First-principles data

Q: What does HSE06-D3(BJ)//r2SCAN+rVV10 give for the reaction Hf* + 4 F* + H(Me2amd)(g) → Hf vacancy + HfF3(Me2amd)(g) + HF(g) (Me2amd = N,N'-dimethylacetamidinate) at a top Hf atom (originally bonded to 6 F) on HfF₄ surface with (100) orientation (1.52 nm² cell) (remark: r2SCAN+rVV10 missed its lab check on which materials etch)?
A: The overall reaction energy per atom removed is 3.36 eV.

Task: estimate the ωB97M-V//r2SCAN+rVV10 result for the reaction Hf* + 4 Cl* + CH3CN(g) → Hf vacancy + HfCl4(CH3CN)(g) at a top Hf atom (originally bonded to 4 O and 3 Cl) on chlorinated m-HfO₂(1̄11) with 9.2 Cl/nm² (1.31 nm² cell) (remark: not checked against measurements; includes the strain of a crowded layer; may include a rearrangement of the surface).
Answer: overall reaction energy per atom removed 1.02 eV

Q: What does ωB97M-V//r2SCAN+rVV10 give for the reaction Zr* + 4 F* + SiCl4(g) → Zr vacancy + ZrF3Cl(g) + SiFCl3(g) at a top Zr atom (originally bonded to 6 F) on β-ZrF4(-111) (1.80 nm² cell) (remark: r2SCAN+rVV10 missed its lab check on which materials etch)?
A: The overall reaction energy per atom removed is 2.44 eV.

Task: estimate the ωB97M-V//r2SCAN+rVV10 result for the reaction Al* + 3 F* + 3 Zn(C2H5)2(g) → Al vacancy + Al(C2H5)3(g) + 3 ZnF(C2H5)(g) at a top Al atom (originally bonded to 5 F) on α-AlF3(01-12) at its fivefold site (1.92 nm² cell) (remark: r2SCAN+rVV10 missed its lab check on which materials etch).
Answer: overall reaction energy per atom removed 7.76 eV

Task: estimate the RPBE//r2SCAN+rVV10 result for the reaction Hf* + 4 F* + 2 H(Me2amd)(g) → Hf vacancy + HfF2(Me2amd)2(g) + 2 HF(g) (Me2amd = N,N'-dimethylacetamidinate) at a top Hf atom (originally bonded to already come out onto the surface, 6.3 Å from its site, and has 6 F) on surface-fluorinated monoclinic HfO₂(1̄11) (F coverage: 18.3 atoms/nm²) (in a rebuilt form of the surface, 1.31 nm² cell) (remark: r2SCAN+rVV10 missed its lab check on which materials etch; the surface has many rebuilt forms, and lower ones may exist; the surface is metastable, as it has a lower form).
Answer: overall reaction energy per atom removed 2.26 eV

Q: What does HSE06-D3(BJ)//r2SCAN+rVV10 give for the reaction Ni* + 2 Cl* + Hdmae(g) → Ni vacancy + NiCl(dmae)(g) + HCl(g) (dmae = 2-dimethylaminoethoxide) at a top Ni atom (originally bonded to 5 Cl) on NiCl₂ surface with (101̄4) orientation (1.44 nm² cell) (remark: r2SCAN+rVV10 missed its lab check on which materials etch)?
A: The overall reaction energy per atom removed is 3.06 eV.

Task: estimate the rev-vdW-DF2//r2SCAN+rVV10 result for the reaction Zr* + 4 F* + 2 HNMe2(g) → Zr vacancy + ZrF2(NMe2)2(g) + 2 HF(g) at a top Zr atom (originally bonded to 6 F) on β-phase ZrF₄(100) (1.54 nm² cell) (remark: r2SCAN+rVV10 missed its lab check on which materials etch).
Answer: overall reaction energy per atom removed 4.79 eV

Task: estimate the HSE06-D3(BJ)//r2SCAN+rVV10 result for the reaction La* + 3 F* + 3 Ga(NMe2)3(g) → La vacancy + La(NMe2)3(g) + 3 GaF(NMe2)2(g) at a top La atom (originally bonded to 9 F) on LaF₃ surface with (0001) orientation (1.33 nm² cell) (remark: r2SCAN+rVV10 missed its lab check on which materials etch).
Answer: overall reaction energy per atom removed 8.17 eV

Q: What does rev-vdW-DF2//r2SCAN+rVV10 give for the etch reaction 1/2 Al2O3(s) + 3 HCl(g) + NH3(g) → AlCl3(NH3)(g) + 1.5 H2O(g) of bulk Al2O3 in R-3c (remark: only r2SCAN+rVV10 has a lab check's verdict)?
A: The overall reaction energy per atom removed is -0.21 eV.

Task: estimate the RPBE//r2SCAN+rVV10 result for the reaction In* + 3 F* + HNMe2(g) → In vacancy + InF2(NMe2)(g) + HF(g) at a top In atom (originally bonded to 3 O and 3 F) on fluorine-terminated bixbyite-type In₂O₃(111) with a F surface density of 3.4 nm⁻² (1.78 nm² cell) (remark: r2SCAN+rVV10 missed its lab check on which materials etch).
Answer: overall reaction energy per atom removed 4.32 eV

Q: What does r2SCAN+rVV10 give for the reaction Zn* + 2 F* + 2 Htfac(g) → Zn vacancy + Zn(tfac)2(g) + 2 HF(g) (tfac = trifluoroacetylacetonate) at a top Zn atom (originally bonded to 4 F and 1 O) on fluorinated w-ZnO(101̄0) (11.9 F/nm²) (1.34 nm² cell) (remark: this method missed its lab check on which materials etch; the surface is metastable, as it has a lower form)?
A: The overall reaction energy per atom removed is 1.59 eV.

Task: estimate the ωB97M-V//r2SCAN+rVV10 result for the reaction Ga* + 3 F* + HI(g) → Ga vacancy + GaF2I(g) + HF(g) at a top Ga atom (originally bonded to 3 F and 2 O) on (010) surface of fluorinated β-Ga₂O₃, 11.6 F atoms/nm² (1.37 nm² cell) (remark: r2SCAN+rVV10 missed its lab check on which materials etch; the surface is metastable, as it has a lower form).
Answer: overall reaction energy per atom removed 4.26 eV